* Li5Fe4CoAs5 (001) surface (space group P4/n): r²SCAN vacuum work function 3.0 eV
* Ga2SeS (space group R3m), light: 405, lifetime: 1, gap: HSE06, bands: semilocal: a photovoltaic cell's simulation (drift-diffusion, with HSE06's gap and AMSET on r2SCAN's bands) power conversion efficiency under 405 nm laser illumination 41.9 %, PV cell open circuit voltage under laser light (λ = 405 nm) 1.61 V, short-circuit current density Jsc normalized to laser irradiance at 405 nm 312 mA/W, fill factor under 405 nm laser illumination 84 %